First-principles data

## GaIn2N3 (space group P3m1)
GGA-PBEsol results
length of lattice vector a: 3.416 Å
c: 16.74 Å
theoretical density: 6.702 g cm⁻³
mean nearest-neighbour distance: 2.045 Å

## As3N5 (space group Imm2), +2.4% (100) biaxial strain
r2SCAN meta-GGA results
length of lattice vector a: 2.836 Å
b lattice parameter: 14.05 Å
c: 4.776 Å
theoretical density: 5.143 g cm⁻³
mean nearest-neighbour distance: 1.818 Å
shortest As–X distance (X in the first shell): 1.744 Å

## ordered InSb0.5As0.5 (space group P-4m2), external pressure of 6 GPa
GGA-PBE results
length of lattice vector a: 4.377 Å
c: 6.174 Å
theoretical density: 5.985 g cm⁻³
mean nearest-neighbour distance: 2.648 Å
shortest Sb–X distance (X in the first shell): 2.742 Å
d_max from Sb to its first coordination shell: 2.742 Å

## ordered HgS0.5Te0.5 (space group P3m1), +1% (0001) biaxial strain
GGA-PBEsol results
length of lattice vector a: 4.425 Å
c: 7.152 Å
theoretical density: 7.680 g cm⁻³
mean nearest-neighbour distance: 2.628 Å
shortest Te–X distance (X in the first shell): 2.779 Å
d_max from Te to its first coordination shell: 2.822 Å

## CdIn2SiO6 (space group P4/mmm), at 16 GPa
GGA-PBE results
remark: doubtful
length of lattice vector a: 3.818 Å
shortest O–X distance (X in the first shell): 1.649 Å
d_max from O to its first coordination shell: 1.909 Å

## Ni2Co2RuSi10 (space group I4mm), external pressure of 8 GPa
GGA-PBEsol results
length of lattice vector a: 3.729 Å
c: 27.13 Å
theoretical density: 5.433 g cm⁻³
mean nearest-neighbour distance: 2.279 Å
shortest Si–X distance (X in the first shell): 2.246 Å
d_max from Si to its first coordination shell: 2.670 Å

## ordered Mg0.5Hg0.5Se5 (space group C2/m)
GGA-PBEsol results
length of lattice vector a: 9.790 Å
b lattice parameter: 7.320 Å
c: 8.455 Å
theoretical density: 5.766 g cm⁻³
mean nearest-neighbour distance: 2.509 Å
conventional-cell β: 105.3 °

## 2H-zinc sulfide
GGA-PBE results
length of lattice vector a: 3.846 Å
c: 6.307 Å
theoretical density: 4.005 g cm⁻³
mean nearest-neighbour distance: 2.357 Å
shortest Zn–X distance (X in the first shell): 2.357 Å
d_max from Zn to its first coordination shell: 2.362 Å
measured: a = 3.82, c = 6.238 Å (wurtzite), density 4.09 g/cm³ (wurtzite 2H, X-ray density)

## AgLiNa6S4 (space group C2/m), +2% (010) biaxial strain
GGA-PBEsol results
length of lattice vector a: 14.32 Å
b lattice parameter: 6.671 Å
c: 6.509 Å
theoretical density: 2.266 g cm⁻³
mean nearest-neighbour distance: 2.564 Å
shortest Na–X distance (X in the first shell): 2.754 Å

## Ga2Co6Dy3 (space group Im-3m)
GGA-PBE results
length of lattice vector a: 8.867 Å

## ScLuY2O6 (space group R3), R3-type order, 100% pairs of dissimilar atoms
GGA-PBE results
length of lattice vector a: 5.655 Å
c: 14.78 Å
theoretical density: 6.008 g cm⁻³
mean nearest-neighbour distance: 2.155 Å

## CoFeLa2Si2 (space group P-4m2), -2.25% (001) biaxial strain
GGA-PBEsol results
length of lattice vector a: 3.894 Å
c: 7.414 Å
theoretical density: 6.628 g cm⁻³
mean nearest-neighbour distance: 2.508 Å
shortest Fe–X distance (X in the first shell): 2.263 Å
d_max from Fe to its first coordination shell: 2.263 Å